Task: estimate the MS-PBEl result for SrBi2In2O7 (space group R32).
Answer: V/N 20.6 Å^3/atom

Task: estimate the r2SCAN result for Pd3InCu2 (space group P-3m1).
Answer: V/N 15.1 Å^3/atom